DFT results

With rev-vdW-DF2, we obtain for the reaction Al(CH3CH(CH2)CH3)(EtCp)* → Al(CH3CH(CH2)CH3)* + (EtCp)* on Al/Ir-terminated IrAl(110) (remark: this method puts whole depositions too far uphill) a reaction energy relative to isolated adsorbed species, without coadsorbate interactions of -0.01 eV.
Calculations on a shorted capacitor of wurtzite Al0.67Sc0.33N (0001) between Pd(111) electrodes (8 cation planes thick, ordered alloy with zigzag chains of the rarer cation, fcc Pd strained to fit the film, abrupt single-domain model) with spin-polarized r2SCAN+rVV10 on geometries relaxed without spin (remark: the same calculation in HSE06 missed its lab check) yield an electron SBH at the interface on the tail side of the polarization vector of 2.02 eV, an electron Schottky barrier height with polarization pointing toward the interface of 1.75 eV, a p-type Schottky barrier with polarisation pointing away from the interface of 1.21 eV and a hole barrier Φ_h at the interface with positive bound polarization charge of 1.48 eV.
Calculations on Ru(NO₃)₂(H₂O)₄⁺ (aq) (octahedral, doublet, ligand bound by 2 O; ligand, in any protonation state: nitrate) with ωB97M-V/SMD//B3LYP-D4 with no outer waters yield a Wiberg bond index (WBI) for Ru–O(ligand) of 0.48, a lowest Wiberg index between ruthenium and an aqua ligand of 0.34 and a maximum Ru–OH₂ Wiberg bond index of 0.37.
Calculations on the reaction O-H* + MoO2Cl2 → O-MoO2Cl* + HCl at a full inhibitor layer of 3-hexyne (bound by hexyne + H* → C6H11*; 2.5 per nm²) on amorphous HfO2 with 6.7 OH per nm² (1.19 nm² cell) with optB88-vdW//r2SCAN+rVV10 (remark: not checked against measurements; one patch of a glass that a learned potential made) yield an energy of the separated products relative to the separated reactants of 0.25 eV.
Calculations on the recoil ejection of SiH3 from the surface of Si(111), with one H on each top Si atom, then modified (added H: 5.2 per nm²) (kick along the outward normal to the group SiH3 as a whole, which has 1 Si-Si bond to the surface and whose Si lies 0.55 Å below the highest atom, 1.15 nm² cell at 0 K) with r2SCAN+rVV10 on r2SCAN geometries (remark: the same calculation in r2SCAN missed its lab check on differences between elements' cohesive energies) yield an energy to remove a neutral SiH₃ fragment to infinity without any relaxation of 3.08 eV.
Calculations on the gas-phase dissociative electron attachment e⁻ + GaBr3(PMe3) → GaBr2(PMe3) + Br⁻ with B2GP-PLYP-D3(BJ)//ωB97X-D3(BJ) (remark: not checked against measurements) yield a thermochemical reaction threshold ΔE(0 K) of 0.67 eV.
With HSE06 on r2SCAN+rVV10 geometries, we obtain for an InSe/α-In₂Se₃ heterostructure (monolayer on polar monolayer) ((1×1) on (1×1), polar sheet strained to be commensurate, its out-of-plane polarisation away from the InSe stacked on its six-fold coordinated side) (remark: not checked against measurements) a VB offset (positive when the InSe edge lies above the polar layer's) of 0.527 eV and a valence band edge E_v of InSe referenced to the vacuum level beneath the polar layer of -4.999 eV.
Calculations on Rh2Si (Pnma) (r2SCAN structure, axes b < a < c) with DFT-PBEsol yield a ⟨v_F⟩ of 2.67 ×10⁵ m/s.
Calculations on atomic chlorine adsorbed as a layer on Hf/N-terminated HfN(100) (1.03 nm² surface supercell) with harmonic free energies on optB88-vdW//rev-vdW-DF2 (remark: not checked against measurements; rough, and ignores reactions) yield an equilibrium adsorbate coverage at 200 °C, p(Cl₂) = 10 Pa of 9.7 per nm², an equilibrium adsorbate coverage at 300 °C, p(Cl₂) = 10 Pa of 9.7 per nm² and an equilibrium adsorbate coverage at 400 °C, p(Cl₂) = 10 Pa of 9.7 per nm².
With DFT-r2SCAN, we obtain for a tellurium dopant on an oxygen site (Te_{O}) in monoclinic Ga₂O₃ (O site with Ga coordination number 3 and average bond distance 1.91 Å, supercell moment 0 μB for charge +2, 1 μB for charge +1) (remark: one charge is never the lowest (negative U)) a total mass-weighted distortion ΔQ (+2/+1) of 4.56 amu^½ Å and a max. atomic displacement, +2/+1 of 0.58 Å.
Calculations on the reaction Ru(C2H5)Cp(CO)2* → Ru(C2H5)(CO)2* + (Cp)* on Ru(0001) precovered with 7.5 NH per nm² (1.59 nm² cell) with optB88-vdW//rev-vdW-DF2 (remark: the same calculation in rev-vdW-DF2 missed its lab check on clean surfaces' barriers) yield a transition-state energy relative to the adsorbed reactant of 1.64 eV and a saddle-point energy with respect to the gaseous reactant of -0.10 eV.
Calculations on the electron-impact fragmentation of SeCl(NH₂) gas into the positive ion SeCl⁺ and the negative ion NH₂⁻ with CCSD(T)//ωB97X-D3(BJ) (remark: not checked against measurements) yield a thermochemical reaction threshold ΔE(0 K) of 11.20 eV.
With HSE06+rVV10 on r2SCAN+rVV10 geometries, we obtain for one Ta atom on suspended single-layer 1H-MoS₂ with two vertically aligned S vacancies, one per face (remark: not checked against measurements) a penetration barrier through the sheet from the landing site of 3.31 eV.
Calculations on a free-standing [100] NW (diameter 1.32 nm) of cubic Nb (Im-3m, No. 229) (periodic cell containing 25 atoms) with DFT-r2SCAN (remark: magnetic here, unlike the bulk, perhaps spuriously; functionals differ widely on its moments) yield a highest atom-resolved magnetic moment of 0.29 Bohr magnetons, a minimum local magnetic moment (negative if antiparallel to the largest) of 0.01 Bohr magnetons and a net total of the atom-resolved magnetic moments (25-atom cell) of 2.23 Bohr magnetons.
Calculations on the aqueous cleavage of the Zr-O bond of Zr(OH)3-OSi(OH)3 (a cluster model of a silicate of Zr) by H3PO4 (3 further explicit waters, etchant at 1 mol/L, a path on which the metal first binds the new group) with ωB97M-V/C-PCM//B3LYP-D4 (remark: this method missed its lab check; the metal has fewer neighbors than in many solids, so may react far more easily than its film; the metal may hold too few waters; ωB97M-V's barriers on metals are below measured ones; forms with a further bridge, which can be much lower, were left out) yield a largest free energy barrier at 25 °C measured from the reactants or any preceding minimum of 56.4 kJ mol⁻¹ and a per-bond log10 TST rate (rate in s⁻¹) for 1 M etchant at T = 25 °C of 2.9.
Calculations on gaseous BMe(OMe)2 with PBE0-D3(BJ) yield a B-C bond length (central atom to ligand) of 1.570 Å, a B-O bond length (central atom to ligand) of 1.360 Å, a q(B) of the central atom, IAO of 0.58 e and a Bader charge of the central B atom of 2.24 e.
Calculations on nitrogen in an interstitial position (Nᵢ) in 3C-SiC with r2SCAN with HSE06 band edges (remark: a lower state may be missing) yield an E_ZPL (hole capture, initial charge 0) of 1.25 eV, a Franck–Condon relaxation energy on hole trapping by the 0 charge state of 0.41 eV, a mean phonon energy of the q → q + 1 hole-capture transition with q = 0 of 107 meV, a lower-bound estimate of the Huang–Rhys parameter S for hole trapping in charge state 0 of 3.9, a ΔE_b (classical, nonradiative hole capture, q = 0) of 0.42 eV and a luminescence band width at 300 K for capture of a hole by the defect with charge 0 of 0.50 eV.
With B2GP-PLYP-D3(BJ)//ωB97X-D3(BJ), we obtain for the electron-induced dipolar dissociation of gaseous CuFCl into Cl⁻ and CuF⁺ (remark: not checked against measurements) a thermochemical reaction threshold ΔE(0 K) of 9.81 eV.
Calculations on a substrate-free ZrO₂ film with a thickness of 5 cation layers, cut parallel to the (111) plane of the polar Pca21 crystal (polar axis along c, under -3% biaxial strain, 1 OH⁻ adsorbed on the positive surface and 1 H⁺ on the negative surface per 43 Å² cell) with LDA on r2SCAN+rVV10 geometries (remark: not checked against measurements) yield a surface energy γ (mean of both faces, relative to the equally strained crystal and free H2O at 0 K) of 0.92 J m-2, an energy relative to the bulk monoclinic (P21/c) phase without strain and free H2O at 0 K of 315.0 meV per cation and an energy of the corresponding bulk at the same strain with respect to unstrained monoclinic (P21/c) bulk of 67.5 meV per cation.
Calculations on an O atom (bonded to 1 In and 2 Ga; 2.76 Å from the defect) at an O vacancy (charge 0; the missing O was bonded to 2 In, 1 Ga and 1 Zn; nearest metals Ga at 1.4 Å, Zn at 1.6 Å, In at 2.5 Å, In at 2.9 Å and Ga at 3.1 Å) in amorphous InGaZnO4 of low density (5.53 g/cm³) with HSE06 on r2SCAN geometries (remark: such values missed their lab check; a learned potential made the glass) yield a ¹⁷O C_Q of 5.82 MHz.
With r2SCAN-D4//ωB97X-D3(BJ), we obtain for the gas-phase dissociative ionization e⁻ + Ni(CO)3(SMe2) → Ni(CO)2(SMe2)⁺ + CO + 2 e⁻ (remark: not checked against measurements; the double hybrid and the other functionals disagree) a thermochemical reaction threshold ΔE(0 K) of 8.78 eV.
Calculations on a Zn atom (bonded to 4 O at 1.89 to 2.01 Å) in amorphous InZnO_x (In/Zn = 1/5) (defect-free, melt-quenched sample 2) with HSE06 on r2SCAN geometries (remark: such values missed their lab check; a learned potential made the glass) yield a ⁶⁷Zn quadrupole coupling C_Q (eQV_zz/h) of -22.9 MHz.
With r2SCAN-D4//ωB97X-D3(BJ), we obtain for the gas-phase dissociative ionization e⁻ + SiMeF3 → SiF3⁺ + CH3 + 2 e⁻ (remark: not checked against measurements) a thermochemical reaction threshold ΔE(0 K) of 13.30 eV.
Calculations on the reaction Ru(tmm)(CO)3 → Ru(tmm)(CO)2* + CO (Ru(tmm)(CO)3 = tricarbonyl(trimethylenemethane)ruthenium) at a full inhibitor layer of butyltrihydroxysilane (bound by Si(nBu)(OH)3 + NH2* → SiC4H11O3* + NH3; 3.4 per nm²) on amorphous Si3N4 with 4.3 NH2 and 4.3 NH per nm² (1.16 nm² cell, gas at 10 Pa) with transition-state theory on rev-vdW-DF2//r2SCAN+rVV10 (remark: not checked against measurements; from a constrained structure, not a true saddle; its edge-sharing tetrahedra may be unusually reactive; one patch of a glass that a learned potential made; the slab has a lower form; with estimated vibrations) yield a log10(k/s⁻¹) from the adsorbed state at 250 °C of -31.4.